Simulation summary

ordered Ge2.5Si0.5N4 [Pm], point defect Va_N^0 (site 3 of 8), 28-site supercell
functional: PBEsol+D3
calculated E_LUMO − E_HOMO: 0.000 eV

Sn3Ge4Si5 [P3m1], Ga substituting for Sn (next to 3 Si and 1 Sn), 16.7% Ga
functional: DFT-PBE
calculated E_LUMO − E_HOMO: 0.000 eV

O9 Pb3 Ti2 Zr1 [Pmm2], point defect Cl_O (site 3 of 6), substituted fraction x = 1/18
functional: hybrid DFT (HSE06)
calculated E_LUMO − E_HOMO: 0.000 eV

chalcopyrite CdSnAs2
functional: DFT (r2SCAN)
calculated E_LUMO − E_HOMO: 0.000 eV

CsNiCl3 [P63/mmc], Cu substituting for Ni, 25% Cu
functional: hybrid DFT (HSE06)
calculated E_LUMO − E_HOMO: 2.502 eV
cell spin magnetic moment: 7 μ_B
highest spin magnetic moment among all atomic sites: 1.663 μ_B

ordered Si0.5Ge0.5 [P6_3mc], point defect Li_i^0, 32-site supercell
functional: WC
calculated E_LUMO − E_HOMO: 0.000 eV

RbAuIBr2 [P-1], neutral Au-on-I antisite, 30-atom cell
functional: HSE06@PBE
calculated E_LUMO − E_HOMO: 1.074 eV

Ag1 Al1 S1 Se1 [R3m], point defect Sb_Se, at a (0001) biaxial strain of +3% (ordered structure's axes), site fraction 1/7
functional: DFT-PBE
calculated E_LUMO − E_HOMO: 0.000 eV